Simulation summary

crystal & symmetry & system & experimental value & method & result \\
\hline
Hf3N5Ti2 & R-3m, #166 & - & - & DFT-PBE & a-axis length 3.150 Å; c-axis length 38.23 Å; volumetric mass density 10.64 g/cm³; average nearest-neighbour interatomic distance 2.206 Å; minimum distance from Ti to its nearest neighbors 2.178 Å; longest Ti bond length in the first coordination shell 2.195 Å \\
Bi2SeTe2 & R-3m, #166 & under biaxial strain of -4.5% in the (0001) plane & unstrained Bi2SeTe2 (kawazulite, R-3m): density 8.08 g/cm³ (calculated from X-ray cell); unstrained Bi2SeTe2 (tetradymite type, R-3m): a = 4.298 Å & PBE+D3(BJ) & a-axis length 4.105 Å; c-axis length 31.23 Å; volumetric mass density 8.224 g/cm³; average nearest-neighbour interatomic distance 3.022 Å; minimum distance from Se to its nearest neighbors 3.049 Å; longest Se bond length in the first coordination shell 3.049 Å \\
Co4NiSi10 & C2/m, #12 & uniaxial strain ε = +1.6% along [001] & - & DFT-PBE & a-axis length 12.54 Å; lattice parameter b 3.771 Å; c-axis length 9.336 Å; volumetric mass density 4.920 g/cm³; average nearest-neighbour interatomic distance 2.315 Å; minimum distance from Si to its nearest neighbors 2.303 Å \\
ditantalum pentoxide (Ta2O5) & I4/mmm, #139 & under 2.5 GPa & Ta2O5 (phase not stated) at ambient pressure: density 8.2 g/cm³ (given as specific gravity) & DFT-PBEsol & a-axis length 5.239 Å; c-axis length 9.481 Å; volumetric mass density 5.641 g/cm³; average nearest-neighbour interatomic distance 1.899 Å; minimum distance from O to its nearest neighbors 1.874 Å; longest O bond length in the first coordination shell 1.918 Å \\
Hf3ZrTa2N6 & C2 & - & - & DFT-PBE & a-axis length 9.282 Å; lattice parameter b 5.358 Å; c-axis length 6.309 Å; volumetric mass density 13.02 g/cm³; average nearest-neighbour interatomic distance 2.228 Å; conventional unit cell angle β 119.3 degrees \\
Br2CdP2Y2 & R3m, #160 & under biaxial strain of +1.5% in the (0001) plane & - & DFT-r2SCAN & a-axis length 8.370 Å; c-axis length 20.73 Å; volumetric mass density 4.056 g/cm³; average nearest-neighbour interatomic distance 2.690 Å; minimum distance from P to its nearest neighbors 2.408 Å; longest P bond length in the first coordination shell 2.717 Å \\
MgS2Te2Zn3 & P3m1, #156 & - & - & DFT-PBE & a-axis length 4.171 Å; c-axis length 13.53 Å; volumetric mass density 4.396 g/cm³; average nearest-neighbour interatomic distance 2.497 Å \\
I6TiV & P-31m, #162 & uniaxial strain ε = +1% along [0001] & - & PBE+D3(BJ) & a-axis length 6.956 Å; c-axis length 6.536 Å; volumetric mass density 5.215 g/cm³; average nearest-neighbour interatomic distance 2.757 Å; minimum distance from I to its nearest neighbors 2.757 Å; longest I bond length in the first coordination shell 2.760 Å \\